Task: estimate the r²SCAN+D4 result for Y3C2Cl2 [R-3m, #166].
Answer: modulus of rigidity (G) 27 GPa and Young's modulus 69 GPa

Task: estimate the r2SCAN result for LiC8 (lithium carbide) [P6/mmm, #191].
Answer: modulus of rigidity (G) 120 GPa and Young's modulus 286 GPa

Q: What does r²SCAN+rVV10 give for As2SeS2 [P21/c, #14]?
A: The modulus of rigidity (G) is 15 GPa and the Young's modulus is 37 GPa.

Task: estimate the r2SCAN result for Mg5B6O2 [R-3m, #166].
Answer: modulus of rigidity (G) 124 GPa and Young's modulus 294 GPa

Task: estimate the r²SCAN+U result for K4Cu3O5B [P21/m, #11].
Answer: modulus of rigidity (G) 13 GPa and Young's modulus 34 GPa

Q: What does r²SCAN+U give for AlCr3RhO12 [R-3]?
A: The modulus of rigidity (G) is 34 GPa and the Young's modulus is 78 GPa.

Task: estimate the r2SCAN result for Cr9C7N2 [Amm2, #38].
Answer: modulus of rigidity (G) 284 GPa and Young's modulus 678 GPa

Task: estimate the r2SCAN result for WSb2O6 [Fmm2].
Answer: modulus of rigidity (G) 41 GPa and Young's modulus 98 GPa

Task: estimate the r2SCAN result for intermetallic YOs2 [Fd-3m, #227].
Answer: modulus of rigidity (G) 29.6 GPa and Young's modulus 84.9 GPa

Task: estimate the r2SCAN result for intermetallic SrCa4Ir [I4/m, #87].
Answer: modulus of rigidity (G) 12 GPa and Young's modulus 30 GPa

Q: What does r2SCAN give for GdAgO3 (gadolinium silver oxide) [Pbcm, #57]?
A: The modulus of rigidity (G) is 54 GPa and the Young's modulus is 141 GPa.

Task: estimate the r2SCAN result for CsZnIn2P3 (cesium zinc indium phosphide) [Ama2, #40].
Answer: modulus of rigidity (G) 24 GPa and Young's modulus 64 GPa

Q: What does r2SCAN give for Sc12C5S7 [C2/m, #12]?
A: The modulus of rigidity (G) is 94 GPa and the Young's modulus is 226 GPa.

Q: What does r²SCAN+U give for beryllium tungstate [I41/a, #88]?
A: The modulus of rigidity (G) is 122 GPa and the Young's modulus is 315 GPa.

Task: estimate the r2SCAN result for YPtSi3 (yttrium platinum silicide) [I4mm, #107].
Answer: modulus of rigidity (G) 49 GPa and Young's modulus 132 GPa

Task: estimate the r2SCAN result for spinel tricobalt tetraselenide.
Answer: modulus of rigidity (G) 50 GPa and Young's modulus 126 GPa

Q: What does r²SCAN+rVV10 give for NaIn2Se2 (sodium indium selenide) [R-3m, #166]?
A: The modulus of rigidity (G) is 23 GPa and the Young's modulus is 59 GPa.

Task: estimate the r²SCAN+U result for FeTi2NbO8 (iron titanium niobium oxide) [Amm2, #38].
Answer: modulus of rigidity (G) 103 GPa and Young's modulus 266 GPa

Q: What does r²SCAN+rVV10 give for DySi3O [P-3m1, #164]?
A: The modulus of rigidity (G) is 70 GPa and the Young's modulus is 174 GPa.

Task: estimate the r2SCAN result for intermetallic Rh3Cu2Al5 [R-3m, #166].
Answer: modulus of rigidity (G) 60 GPa and Young's modulus 161 GPa

Task: estimate the PBEsol result for Li2In3Ge3 [I-4m2].
Answer: modulus of rigidity (G) 26 GPa and Young's modulus 65 GPa

Task: estimate the r2SCAN result for Zn3Se2S [Cc, #9].
Answer: modulus of rigidity (G) 32 GPa and Young's modulus 83 GPa

Q: What does r2SCAN give for Hg3FeO6 (mercury iron oxide) [P-1, #2]?
A: The modulus of rigidity (G) is 17 GPa and the Young's modulus is 46 GPa.

Task: estimate the r2SCAN result for AgWO3 (silver tungsten oxide) [Pm-3m, #221].
Answer: modulus of rigidity (G) 78 GPa and Young's modulus 213 GPa